Calculated properties

compound	system	theory	remark	mean cation Bader charge in cation plane 7 [e]	mean cation Bader charge in cation plane 8 [e]
a shorted capacitor of polar (Pca21) Hf0.5Zr0.5O2 (001) between W(110) electrodes	8 cation planes thick, ordered alloy, bcc W strained to fit the film, abrupt single-domain model, polarization counted from cubic fluorite, with Sr in place of all the outermost cations and 1 O removed for each outermost cation at its top interface, polarized away from the top interface, planes counted from the interface that the polarization points away from	r2SCAN+rVV10	not checked against measurements	2.66	2.27